Calculated properties

D019 Fe3Ge, (10-11) facet, 15.1 Å thick film
functional: optPBE-vdW
work function: 4.5 eV

W2MoCo3 (space group Pmm2), (110) surface, 4.3 Å film
functional: SOGGA
work function: 4.8 eV

Ag3RhZn4 (space group P4/mmm), (110) facet, 6.5 Å thick film
functional: GGA-PBEsol
work function: 4.6 eV

N2YZr (space group R-3m), (11-20) facet, 13.2 Å thick film
functional: HSE
work function: 2.1 eV

Al2NiRh, (110) slab, ca. 12 Å thick, outermost aluminum exchanged for cobalt
functional: HSE
remark: doubtful
work function: 4.6 eV

Co3Fe2Pt4 (space group C2/m), (001) facet, 7.5 Å thick film
functional: LDA
work function: 4.5 eV

Al3RhSc3Sn2 (space group P-62m), (10-10) facet, 18.0 Å thick film
functional: GGA-PBEsol
work function: 3.8 eV

Ga2SnSrZn (space group Imm2), (100) facet, 4.5 Å thick film
functional: rMS-RPBEl
work function: 3.7 eV